Calculated properties

[N12] In5GaP2Sb4 (No. 8): ΔEf = -0.06 eV/atom
[HISS] NaMnO4 (No. 14): calculated largest energy gap near the Fermi level = 3.674 eV, calculated electronic gap between occupied and empty levels = 3.674 eV
[r2SCAN] HfZrCS (No. 187): lattice parameter a = 3.404 angstrom, c-axis lattice parameter = 12.11 angstrom
[PBEsol] BaRhIrSn2 (P4/nmm): DOS near EF (about ±0.4 eV) = 0.670 states/eV per atom
[r2SCAN] Ge4SSe3 (Pm), Cl substituting for S (site 1 of 2), 1 in 4 (remark: doubtful: it includes the strain energy of another functional's geometry): energy of substitution = 0.60 eV
[MACE-MPA-0 (machine-learned potential)] CoNi5 (No. 10): volume per atom = 10.9 Å³/atom
[HSE06] Sn5Ge3Si4 (No. 156): calculated electronic gap between occupied and empty levels = 0.000 eV
[PET-MAD-S 1.6 (machine-learned potential)] Al3BAs3P (No. 8): ΔEf = -0.40 eV/atom
[PET-OMAD-S (machine-learned potential)] Sc3AgIn2 (No. 164), Cd incorporated on the Ag sublattice, sublattice concentration 1/6: energy of substitution = -0.13 eV
[MACE-MPA-0 (machine-learned potential)] Ca3Ni8In (No. 160), neutral Ni vacancy (site 1 of 4), vs. pure elements, 36 atoms/cell: formation energy = 1.15 eV
[HISS] GeSi2 (No. 141), (110) surface, film thickness: 5.5 Å, termination: H (remark: doubtful: the cells may differ in a second way, such as a distortion that only some of them made, so their differences needn't come from the stated change): calculated direct gap Eg,dir = 2.953 eV
[r2SCAN] Ti2AlC MAX phase (No. 194), N incorporated on the C sublattice, sublattice concentration 1/8: DOS near EF (about ±0.4 eV) = 0.370 states/eV per atom
[HSE06] Nb9Pd25Ge2 (No. 71), middle one of the dopant pairs: DOS near EF (about ±0.4 eV) = 0.378 states/eV per atom
[PBEsol] Hf4AuSnN2 (P-6m2), neutral Hf-on-Au antisite, 32-atom cell, from the pure elements: formation energy = 1.43 eV
[r2SCAN] Ta2VFe3 (No. 194), neutral Ta vacancy, vs. pure elements, 36 atoms/cell (remark: doubtful): formation energy = 4.08 eV
[HSE06] HfTi3C2 (P-3m1), Mn substituting for Hf, 16.7% Mn: DOS near EF (about ±0.4 eV) = 0.482 states/eV per atom, spin polarization around the Fermi energy = -2.50 %, total magnetization of the cell = 4.096 Bohr magnetons, max. atomic spin moment ms = 3.814 Bohr magnetons
[HSE06] TiSiC2 (No. 160): calculated largest energy gap near the Fermi level = 1.714 eV, calculated electronic gap between occupied and empty levels = 1.714 eV
[HSE06] LaAuS2 (No. 166): lattice parameter a = 4.457 angstrom, c-axis lattice parameter = 21.74 angstrom, volumetric mass density = 5.327 g cm⁻³, avg. NN distance rNN = 2.439 angstrom
[PBEsol] Ga6As5Sb (Pmm2), neutral As vacancy (site 2 of 3), 24-atom cell, from the pure elements: formation energy = 2.88 eV
[MACE-MPA-0 (machine-learned potential)] ZnCu2Ag12 (No. 71): Voigt–Reuss–Hill shear modulus = 23.30 GPa, VRH Young's modulus = 64.06 GPa, highest phonon frequency at q = 0 for the cell used in the calculation = 154.4 cm-1, E_mix (ref. CuAg4 and ZnAg4, both Immm) = -2.130 meV per atom, VRH Poisson's ratio = 0.375, polycrystalline longitudinal elastic wave velocity vl = 3.473 km/s
[HSE06] Y2PtZn3 (Pmm2), Al substituting for Zn (next to 2 Pt and 1 Zn), 1 in 24: DOS near EF (about ±0.4 eV) = 0.522 states/eV per atom
[PBEsol] VPt6Pd (No. 123), neutral vanadium antisite on the Pd site, periodic cell with 32 atoms: mean outward relaxation of the nearest neighbours around the defect = -0.052 angstrom, maximum atomic displacement in the host lattice = 0.061 angstrom
[r2SCAN+SOC] LaZnSi (No. 119), (100) surface, 4.2-Å-thick slab (remark: doubtful: the gap is so narrow that the bands may be crossed or inverted): calculated energy band gap = 0.09 eV
[PET-MAD-S 1.6 (machine-learned potential)] TaVW4Mo2 (No. 115), neutral Ta antisite on the vanadium site, vs. pure elements, 32 atoms/cell: formation energy = 0.06 eV